Computed values

[RPBE on r2SCAN geometries] AlV₂C [P6₃/mmc], Nb interstitial migration (remark: not checked against measurements): migration barrier within the (001) plane = 1.34 eV, upper limit on the migration energy for diffusion in all three dimensions = 4.65 eV, solution energy at the highest saddle point, relative to bulk Nb = 5.33 eV
[PBEsol on r2SCAN geometries] substitutional Zn on the Ti site in amorphous TiB₂, site average (remark: not checked against measurements; a learned potential made the glass): E_sub (vs. bulk Zn and bulk Ti) = 2.69 eV
[RPBE//rev-vdW-DF2] Sc(N(CH3)2)3 adsorbed on Al/Sc-terminated Al3Sc(111) precovered with 10.3 Sc per nm², 2.03 nm² cell (remark: the same calculation in rev-vdW-DF2 missed its lab check on clean surfaces): binding energy to the surface (negative if bound) = -3.11 eV, change in adsorbate binding energy from the clean surface (positive = weakened, negative = strengthened) = -2.37 eV
[r²SCAN] amorphous In-Ga oxide (In:Ga = 1:2), O atom (bonded to 1 In and 3 Ga; 3.17 Å from the defect) at an O vacancy holding one H (charge +1; as H on metal; the missing O was bonded to 2 Ga; nearest metals Ga at 1.8 Å, Ga at 2.0 Å, Ga at 2.7 Å, In at 3.3 Å and In at 3.6 Å) (remark: not checked against measurements; a learned potential made the glass; without the cell's charged background, about 0.2 eV higher per unit of positive charge; with the core hole its sign may differ): ΔEB(O 1s, initial state) with respect to the pristine-film O average = 0.90 eV, initial-state O 1s core-level binding energy shift relative to the same atom in the defect-free structure = 0.19 eV
[HISS + one-dimensional multiphonon theory with HSE06 coupling] monoclinic ZrO2 [P21/c], Au on Zr's site, net spin 1 μB at charge -2 and 0 μB at charge -3, in a metastable form at charge -2 (remark: it has rearranged away from the named sites; one vibration describes it poorly; the host also self-traps holes; other routes probably dominate; depends on where the coupling is taken; such values missed their lab check badly, and real capture can be far faster): direct multiphonon hole capture cross-section at 300 K, charge state -3 = 1.2e-21 cm²
[harmonic transition-state theory on optB88-vdW//rev-vdW-DF2] the reaction Rh(hfac)(CO)2* → Rh(hfac)(CO)* + CO* on Rh(111) precovered with 11.4 Al per nm², 1.57 nm² cell, hfac: hexafluoroacetylacetonate (remark: the same calculation in rev-vdW-DF2 missed its lab check on clean surfaces' barriers; the surface itself rearranges; it may split as it lands; the layer has a lower arrangement that the search missed; the search may have missed a lower arrangement of the layer; may be too fast, as any rise to the separated fragments isn't counted): log10 of the rate constant of the forward reaction in s⁻¹ at 200 °C = 6.5, log10 of the rate constant of the forward reaction in s⁻¹ at 300 °C = 7.5, log10 of the rate constant of the forward reaction in s⁻¹ at 400 °C = 8.3
[HSE06 on r2SCAN geometries] amorphous In-Zn mixed oxide with a molar In-to-Zn ratio of 1:3, O atom (bonded to 4 Zn; 3.79 Å from the defect) at an O vacancy holding one H (charge +1; as H on metal; the missing O was bonded to 4 Zn; nearest metals Zn at 1.9 Å, Zn at 2.0 Å, Zn at 2.0 Å, Zn at 3.0 Å and Zn at 3.5 Å) (remark: such values missed their lab check; a learned potential made the glass): C_Q(¹⁷O) = 1.62 MHz
[HSE06] wurtzite AlN [P6₃mc], N interstitial neighboring a N interstitial, charge -1, spin 1/2, about C1 symmetry, nucleus: N with 2 N at 1.33 to 1.43 Å and 2 Al at 1.80 to 2.04 Å, part of the defect, 1.33 Å from the atom with the most spin: net p-electron spin within the atom's projector augmented-wave sphere = 0.136 electrons
[r²SCAN] hcp Ti(0001) / Al-terminated θ-CuAl2(110) junction, listed bottom to top, 3:1 surface-cell match, strain ≤ 3%, close-packed rows parallel (remark: an idealized interface; a layer is distorted or partly rebuilt): interface plane spacing, Ti (lower) / CuAl₂ (upper) = 0.96 Å
[a mean-field microkinetic model on optB88-vdW//rev-vdW-DF2 (worse than guessing on published processes)] thermal ALD of NiAl on Al-terminated NiAl(100) from NiCl2, then AlCl3, then H2, doses: 10 Pa for 2 s then 100 Pa for 10 s then 100 Pa for 10 s, with 5 s purges (remark: this model missed its lab check; growth may be false or begin too cold, as the functionals may put it too far downhill; growth from the precursor alone may be false; self-limited growth, off the film's composition): net growth per cycle (GPC) of Al at 100 °C = 0.00 atoms/nm², net growth per cycle (GPC) of Ni at 100 °C = 3.7 atoms/nm², net growth per cycle (GPC) of Al at 200 °C = 0.00 atoms/nm², net growth per cycle (GPC) of Ni at 200 °C = 0.70 atoms/nm²
[PBEsol ΔSCF on r2SCAN+rVV10 geometries] pristine TiN(100), N atom (in H3N2; bonded to H and N, and to Ti of the surface) of the adsorbed product of the step N2H4 → NHNH2* + H* (N2H4 dissociates at a bond to H), 0.86 nm⁻² coverage (remark: not checked against measurements; the program warned about the relaxation's electronic state; the product may have lower forms): vacuum-referenced N 1s binding-energy shift (work function of the adsorbate-free surface added) vs. gas-phase N₂H₄ (N bonded to 2 H and N) = -4.84 eV
[r2SCAN on r2SCAN+rVV10 geometries] α-cristobalite SiO2(101) with 4.9 single silanols per nm², surface O atom (bonded to H and Si, and to In of the adsorbate; level with the adsorbate-free surface's top heavy atom) beside the adsorbed product of the step O-InEt2* + O3 → O-InEt(OOOEt)* (earlier: InEt3 binds at O-H and loses Et as C2H6), coverage 0.61 per nm² (remark: the product may have lower forms): Bader effective charge of oxygen in the ground state = -1.46 e, Bader charge of O with the core hole (hole charge included) = -1.03 e
[r2SCAN ΔSCF on r2SCAN+rVV10 geometries] amorphous HfO2 with 6.7 OH per nm², Al atom (bonded to 3 N, and to O of the surface) of intact adsorbed Al(NMe2)3, coverage 0.84 per nm² (remark: its lab check passed, but had no case like this; one small patch, and a learned potential made the glass; its calibration, in a metal, may not carry over; at best metastable, as a reacted form is lower): BE(Al 2p3/2) relative to E_vac of the surface prior to adsorption (single-line experimental calibration) = 78.11 eV
[HSE06-D3(BJ)//r2SCAN+rVV10] Ge(100)-(2×1) with one OH and one H per dimer, all OH on the same side of the dimer row, reaction O-H* + ZrCp(NMe2)3 → O-Zr(C5H5)(NMe2)2* + HNMe2 (first ligand exchange), A = 1.28 nm² per surface cell (remark: r2SCAN+rVV10 missed its lab check on barriers; no saddle was found; the barrier from the intact adsorbed state is unknown): ΔE‡_overall, largest rise from any state to a subsequent one, desorption step included = 0.65 eV
[binary-encounter-Bethe (BEB) theory on G0W0 levels//ωB97X-D3(BJ)] gaseous PH(NH2), name: amidohydridophosphorus (remark: this method missed its lab check; a structure keeps a stray imaginary mode): maximum total electron-impact ionization cross section = 7.24 Å²
[RPBE at r2SCAN's lattice] rhombohedral AlLaO₃ [R3̄c], Sr atom occupying a La lattice site neighboring a N atom occupying an O lattice site, charge +2, C1 symmetry, local vibrational mode: the highest of 3 found about its light atoms (remark: its lab check passed, but had no case like this): mode frequency (harmonic) = 893 1/cm
[RPBE//rev-vdW-DF2] surface reaction SiCl₃OCH(CH₃)₂_ads → CH₃CH(CH₃)O_ads + SiCl₃_ads at the Si/Ti-terminated (0001) surface of Ti₅Si₃ (remark: the program warned about an electronic state; only an estimate, as no saddle converged): activation barrier relative to the adsorbed reactant = 0.86 eV, ETS relative to the gas-phase reactant = 0.07 eV
[r2SCAN+rVV10] a single Mo adatom on two layers of pseudomorphic W on Ru(0001) (remark: not checked against measurements; the search for paths was incomplete; probably depends on the cell's size; the added element's arrangement is assumed): minimum activation energy for surface diffusion by hopping = 0.255 eV, activation energy for surface diffusion by hopping, second-lowest-barrier direction = 0.268 eV
[r2SCAN-D4/SMD//B3LYP-D4] aqueous reaction H15FSi10 (SMILES F[Si]12[SiH2][SiH]3[SiH2][SiH]([SiH2][SiH]([SiH2]3)[SiH2]1)[SiH2]2) + HOCl → HCl + H15FOSi10 (SMILES F[Si]12O[SiH2][SiH]3[SiH2][SiH]([SiH2][SiH]([SiH2]3)[SiH2]1)[SiH2]2), 1 M in pure H2O, no dissociation, no explicit solvent waters (remark: checked against only a few measurements): free energy of reaction ΔGr (T = 25 °C) = -407.2 kJ/mol
[LAK on r2SCAN geometries] amorphous phase of In-Ga-Zn-O with 1:3:2 cation stoichiometry, O atom (bonded to 2 Ga and 1 Zn; 2.78 Å from the defect) (the higher in coupling of 2 such) at interstitial H (charge +1; as a hydroxyl; nearest metals Ga at 2.3 Å, Ga at 2.4 Å, Zn at 2.5 Å, Zn at 2.9 Å and Ga at 3.1 Å) (remark: such values missed their lab check; a learned potential made the glass; includes a lasting rearrangement of the glass): C_Q(¹⁷O) = 5.63 MHz
[RPBE on r2SCAN geometries] ZrSi2 [Cmcm], Cu migration by the interstitial mechanism, axes c < a < b (remark: not checked against measurements): migration barrier within the (010) plane = 2.10 eV, upper limit on the migration energy for diffusion in all three dimensions = 4.00 eV, solution energy at the highest saddle point, relative to bulk Cu = 2.83 eV
[PBEsol on r2SCAN geometries] Ta2C [P-3m1], Y on Ta's site (remark: not checked against measurements): dissolution energy of Y with elemental bulk Y and Ta as reference states = 2.07 eV
[r²SCAN] amorphous In-Zn mixed oxide with a molar In-to-Zn ratio of 1:5, O atom (bonded to 2 In and 2 Zn at 1.94 to 2.19 Å), quenched structure 3, no defects (remark: such values missed their lab check; a learned potential made the glass): C_Q(¹⁷O) = 2.19 MHz, ηQ = 0.72
[r2SCAN+rVV10] Al₂SbAs [P4̄m2], Te atom occupying a Sb lattice site, chemically ordered alloy: Bader charge on Te for defect charge state q = +1 = -1.47 e
[rev-vdW-DF2] Sb_2 cluster on a 1T-PtSe₂ monolayer, lowest-energy isomer identified, without surface reaction (remark: the same calculation in r2SCAN+rVV10 missed its lab check): Eb = (E_slab + n E_atom − E_cluster/slab)/n = 1.94 eV
[PBE0-D3(BJ)//ωB97X-D3(BJ)] gas-phase conversion of Mo(OH)₂F₄ to Mo(OH)₃F₃ via protonolysis by H₂O with release of HF (remark: the same calculation in ωB97M-V missed its lab check on transition metals' reaction enthalpies): ΔrH(298 K) = 16.5 kJ/mol
[r²SCAN] amorphous In-Ga-Zn oxide (In:Ga:Zn = 1:1:4), Zn atom (bonded to 4 O; 3.71 Å from the defect) at an O vacancy with one H 3.6 Å away (charge -1; as H on metal; the missing O was bonded to 2 In and 2 Zn; the metals nearest to the vacant site are In at 1.8 Å, In at 2.1 Å, Zn at 2.3 Å, Zn at 2.4 Å and In at 3.5 Å) (remark: such values missed their lab check; a learned potential made the glass; it may ionize in a larger cell; metals trap two of the electrons, and in HSE06 such forms are almost never as stable as charge +1): ⁶⁷Zn quadrupole coupling constant (C_Q) = 27.6 MHz, ηQ = 0.51
[r2SCAN+rVV10] non-crystalline Al₂O₃, one triplet O2 molecule, energetically preferred site in one glass model, centered 1.65 Å from the nearest atom of the unperturbed network, closest approach O–Al at 2.55 Å, guest at rest (remark: a learned potential made the glass; bonds of the glass change; the search can miss sites where the gas takes an electron or reacts): overall charge on the molecule by Bader partitioning = -0.13 e, on-molecule spin as a fraction of the free-molecule spin (S/S_free) = 0.95, intramolecular bond distance = 1.229 Å, largest single-atom displacement of the glass network = 1.46 Å, energy cost of deforming the glass = 0.32 eV, residual strain energy E_strain after removing the gas = 0.27 eV
[r2SCAN+rVV10] GaMe3 adsorbed on zinc-blende ZnS(110), with one H2S for each top Zn, a third of them split into SH and H, adsorbed as the whole molecule, 0.82 per square nanometre: shortest Ga_ads–S_surf bond distance = 2.59 Å, largest change in Ga–C bond distance upon adsorption = 0.039 Å
[RPBE//rev-vdW-DF2] reaction Zn(C2H5)2* → Zn(C2H5)* + C2H5* on Ir(111) precovered with 2.5 Me-amd per nm², 1.61 nm² cell, Me-amd: N,N'-dimethylacetamidinate (remark: an adsorbed state may be short-lived; the saddle is mainly another motion than the bond's breaking; the reactant is unbound in this method, so this means little): activation barrier relative to the adsorbed reactant = 0.01 eV
[RPBE//rev-vdW-DF2] reaction CoH(PF₃)₄* → CoH(PF₃)₃* + PF₃* on Si-terminated CoSi₂(111) whose surface already holds 4.0 CH₃ per nm², in-plane cell area 1.49 nm² (remark: the barrier may be too high, as the path starts above the reactants' lowest state; the layer rearranges into a higher form than its reference, and a lower one may exist): ETS relative to the gas-phase reactant = 2.92 eV, difference in gas-referenced transition-state energy between the covered and clean surfaces (covered − clean) = 0.84 eV
[r²SCAN] pristine Al(111) after an uptake of 4.8 O atoms nm⁻², recoil ejection of O from the surface, O bonded to 3 Al atoms of the slab and 0.01 Å lower than the highest atom, initial velocity along the outward normal, 0.83 nm² supercell, T = 0 K: ⟨d(O-Al)⟩ to the surface before the kick = 1.82 Å, net Bader charge of the kicked oxygen atom prior to recoil = -1.75 e, average QTAIM charge of the Al atoms directly bonded to it before the impulse = 1.12 e